Ba7Ca2Mn5O20 (Amm2) | r2SCAN+U (remark: the magnetic order is undecided) | largest atomic moment: 2.54 μB | magnetisation: 0.00 T | lead of parallel spins over the best other order: -16 meV per magnetic atom
MgHgO2 (R-3m) | r2SCAN meta-GGA | bulk modulus: 107 GPa
Gd3Ti4SbO14 (P21), temperature: 300 | Boltzmann equation in r2SCAN+U (remark: without scattering by spins) | mean lattice thermal conductivity in r2SCAN+U at 300 K: 2.59 W/(m K) | lattice thermal conductivity in its worst direction at 300 K by the Boltzmann equation in r2SCAN+U: 2.08 W/(m K) | ratio of the best direction's lattice thermal conductivity to the worst's at 300 K by the Boltzmann equation in r2SCAN+U: 1.61
Ga2Al4Sb3As3 (C2) | r2SCAN+rVV10 | density: 4.52 g/cm³ | cohesive energy: 3.59 eV/atom
InGa3Se4 (Pnma) | r2SCAN+rVV10 | bulk modulus: 28 GPa
LiHf4TiCo5Sb4Te2 (P3m1), temperature: 300 | HSE06 hybrid DFT (remark: k-mesh untested) | lattice thermal conductivity in its best direction at 300 K by the Boltzmann equation in HSE06: 5.36 W/(m K) | mean lattice thermal conductivity with one isotope of each element at 300 K by the Boltzmann equation in HSE06: 3.81 W/(m K) | lattice thermal conductivity along a at 300 K by the Boltzmann equation in HSE06: 5.36 W/(m K) | lattice thermal conductivity along b at 300 K by the Boltzmann equation in HSE06: 5.36 W/(m K) | lattice thermal conductivity along c at 300 K by the Boltzmann equation in HSE06: 0.57 W/(m K)
Sr2AgO3 (Cmcm) | r2SCAN+rVV10 | energy of formation: -2.16 eV/atom
RbErMgBr6 (P312) | r2SCAN+rVV10 | volume: 35.1 Å³/atom
molybdenum diselenide (P-6m2), carriers: electrons | HSE06 with spin-orbit coupling where it matters, at 300 K | density-of-states mass of the electrons in HSE06: 2.28 mₑ
HfNb (Imma) | r2SCAN meta-GGA | volume: 20.1 Å³/atom
Na5(BrO3)4F·2H2O (I4) | r2SCAN+rVV10 | net moment: 0.00 μB/atom
SrZn2(AsO4)2 (P21/c) | HSE06 hybrid DFT | theoretical band gap: 5.08 eV
CsIn2SbAs (Pmmn), (102) surface | r2SCAN+rVV10 | surface energy: 0.38 J/m2
CoTa9O24 (P1) | r2SCAN+rVV10 | shear modulus: 93 GPa | Young's modulus: 236 GPa
Ag2BeSiTeSe3 (P1) | r2SCAN meta-GGA | net moment: 0.00 μB/atom
Ba2HgF6 (P-3m1) | r2SCAN0 | theoretical band gap: 6.38 eV
Ba3Al6Si2O16 (P1) | r2SCAN meta-GGA | energy of formation: -3.27 eV/atom
Li2CuIn2AlTe6 (I-42d), gap: HSE06, wavelength: 248, thickness: 500 | r2SCAN with independent particles and HSE06's gap | spread of the onset of absorption between polarisations: 0.08 eV | absorption coefficient at 248 nm: 85.37 per μm | limiting solar efficiency of a film 500 nm thick: 20.1 % | electronic permittivity by independent particles: 7.08
YTcRu (Cmcm) | anisotropic Eliashberg theory in r2SCAN | superconducting temperature by anisotropic Eliashberg theory in r2SCAN, with any correction for spin-orbit coupling: 2.2 K
Cs7Tl6In5 (R3c) | HSE06 hybrid DFT | theoretical least direct gap: 0.73 eV | theoretical band gap with spin-orbit coupling: 0.53 eV
La3AuIn2Se8 (I-42d) | HSE06 hybrid DFT | theoretical least direct gap: 2.46 eV
NaPdAl4As2 (R-3m), spin-orbit: if heavy | r2SCAN meta-GGA | resistivity at 300 K of a square wire 8 nm wide in r2SCAN, with any correction for spin-orbit coupling: 31.2 μΩ cm
copper aluminum oxide (I-42d) | r2SCAN meta-GGA | theoretical band gap: 0.00 eV
Ba4ScSnSb2O12 (R-3m), (0001) surface plane | DFT (PBEsol) | surface energy: 0.59 J/m2